Simulation summary

[rev-vdW-DF2] trigonal PdTe2(10-10) (#164), 7.1 Å thick film: electronic DOS in a window of about ±0.2 eV centered on the Fermi energy = 0.264 states/eV per atom
[PBEsol] rutile CrO2(100) (#136), 4.4 Å thick film: electronic DOS in a window of about ±0.2 eV centered on the Fermi energy = 0.345 states/eV per atom, spin polarization near EF = 100 %, maximum site-projected spin moment = 1.627 μ_B